First-principles data

Calculations on SiW3 [P42/nbc] with DFT-r2SCAN yield a theoretical density of 16.10 g/cc, a mean nearest-neighbour distance of 2.519 Å, a lattice parameter along the a axis of 9.875 Å, a c lattice constant of 4.905 Å and a W-site bond distance averaged over the first neighbor shell of 2.877 Å. Experiment gives SiW3 (Pm-3n) a density of 16.2 g/cm³ (X-ray).
Calculations on Cu4KSe3 [P4/mmm] with DFT-PBEsol yield a density of states N(E) averaged over approximately EF ± 0.2 eV of 0.393 states/eV per atom.
With DFT-r2SCAN, we obtain for C2Hf3N6Nb5 [Amm2] (+2% (001) biaxial strain) (remark: doubtful) an energy difference ΔE with respect to the unstrained lattice of 14.88 meV/atom.
Calculations on AlB3P2Sb2 [Amm2] (shear strain of +5.4% between the [100] and [010] directions) with DFT-r2SCAN yield a computed electronic band gap of 0.00 eV.